HSE06 gives Ti at an interstitial site ($\mathrm{Ti_{i}}$) in monoclinic HfO$_2$ (spin-1/2 center with charge +1 and approximate inversion symmetry (C$_i$)) a total net spin on hafnium atoms of 0.10 electrons, a total net spin on oxygen atoms of 0.20 electrons and a total net spin on titanium atoms of 0.70 electrons.
PBEsol on HSE06 geometries gives a N dopant on an O site ($\mathrm{N_{O}}$) in ordered Hf$_{0.5}$Zr$_{0.5}$O$_2$ [#7] (ferroelectric orthorhombic phase with alternating (001) planes of Hf and Zr, q = +2, S = 1/2, at the O site neighboring 2 Hf and 1 Zr at 2.11 Å on average, near-C1 symmetry) a total net spin on hafnium atoms of 0.02 electrons, a total net spin on nitrogen atoms of 0.68 electrons, a total net spin on oxygen atoms of 0.29 electrons and a total net spin on zirconium atoms of 0.01 electrons.
DD-PBE0 on HSE06 geometries gives a Si-on-Hf antisite defect ($\mathrm{Si_{Hf}}$) in hafnon (HfSiO$_4$) (charge state +2, total spin 1, approximate point group C1) (remark: a lower, rearranged state exists) a total net spin on hafnium atoms of -0.02 electrons, a total net spin on oxygen atoms of 2.05 electrons and a total net spin on silicon atoms of -0.03 electrons.